Computed values

Formula; Symmetry; Case; Method; Remark; Substitutional energy [eV]
B1 HfC; -; Y(Hf), 1/16 substitution; MACE-MPA-0 (machine-learned potential); -; 2.3
TiPtSe2Te2; -; Bi(Te) (next to 3 Ti) in a sheet, 1/8 substitution; DFT-r2SCAN; -; 1.3
Ga2SeS; P3m1; Br substituting for S (site 1 of 2), 1 in 8; PBE+D3(BJ); -; 1.1
tetragonal LiMnNbO4; P4_322; F(O) (site 1 of 2), 1/16 substitution; DFT-r2SCAN; doubtful: it includes the strain energy of another functional's geometry; 1.0
YSc2Ga2N5; R-3m; Cd substituting for Ga, 1 in 6; PET-OMat-S (machine-learned potential); -; 2.1
Zr2CN; P-3m1; P substituting for C (site 2 of 2), 1 in 9; DFT (LDA); doubtful: it includes the strain energy of another functional's geometry; 0.2
hexagonal WMoSe2Te2; P-6m2; I(Se), 1/8 substitution; rev-vdW-DF2; -; 1.5
Ni3Al5; C2/m; Ga substituting for Al (next to 7 Al and 5 Ni), 1 in 20; DFT-PBE; doubtful: it includes the strain energy of another functional's geometry; 0.3
trigonal Hf2Zr3NbN6; P3m1; W(Nb), 1/4 substitution; SevenNet-l3i5 (machine-learned potential); -; 2.7
rhombohedral SnSi6Ge7; R3; Bi(Ge) (site 3 of 3), 1/21 substitution; DFT-r2SCAN; doubtful: it includes the strain energy of another functional's geometry; 1.8
rhombohedral GeSi9; R3m; As(Si) (site 4 of 9), 1/27 substitution; PET-OMAD-S (machine-learned potential); -; 0.5
Hf3Se5S; -; Te(S) in a sheet, 1/4 substitution; DFT-r2SCAN; -; 1.3
hexagonal ScTlS2; P6_3/mmc; Hg(Tl), 1/8 substitution; AM05; doubtful: it includes the strain energy of another functional's geometry; 1.2
TaMoS4; Pmmn; As substituting for S (next to 1 Mo and 2 Ta), 1 in 16; r2SCAN+D3(BJ); -; 2.5
orthorhombic HfZr3C4; Cmmm; Y(Hf), -2.4% biaxial strain in the (110) plane, 1/4 doping; PET-OMat-S (machine-learned potential); -; 2.3
trigonal CSi5; P3m1; As(Si) (site 2 of 5), 1/20 substitution; DFT (LDA); doubtful: it includes the strain energy of another functional's geometry; 0.1
rock-salt InN; Fm-3m; Mn substituting for In, 1 in 16; DFT-PBE; -; 0.1
zinc blende GaN; F-43m; Se(N), 1/16 substitution; DFT-r2SCAN; doubtful; 3.2
trigonal SnGeSSe3; P3m1; Bi(Sn), -1.6% biaxial strain in the (0001) plane, 1/4 doping; DFT-r2SCAN; doubtful: it includes the strain energy of another functional's geometry; 1.4
LaYPd5Zn5; P3m1; In substituting for Zn (site 3 of 3), 1 in 15; DFT-PBEsol; -; 0.3
rhombohedral CsGeBr3; R3m; Bi(Ge), 1/7 substitution; DFT (LDA); doubtful: it includes the strain energy of another functional's geometry; 1.0
full-Heusler NbFe2Al; Fm-3m; Ta(Nb), 1/8 substitution; MACE-MPA-0 (machine-learned potential); -; -0.2
cubic HfZrMo4; F-43m; vanadium replacing hafnium, 1/4 substitution; DFT-PBE; -; 1.6
tetragonal WMoO6; P4mm; vanadium replacing tungsten, 1/4 substitution; DFT-r2SCAN; doubtful: the cell's symmetry or starting geometry may have kept it from a lower structure; 1.7